Computed values

HSE06 gives cubic VMnFeSi (F$\bar{4}$3m, no. 216) a calculated VBM–CBM gap of 0.8 eV.
HSE06 predicts that trigonal HfW$_{2}$O$_{2}$Se$_{4}$ (P$\bar{3}$m1, no. 164) has a calculated VBM–CBM gap of 1.9 eV.
HSE06 gives monoclinic Pt$_{2}$Br$_{3}$F$_{5}$ (P2$_{1}$, no. 4) a calculated VBM–CBM gap of 2.4 eV.
HSE06 predicts that monoclinic Ag$_{5}$CrF$_{8}$ (P2$_{1}$/c, no. 14) has a calculated VBM–CBM gap of 2.4 eV.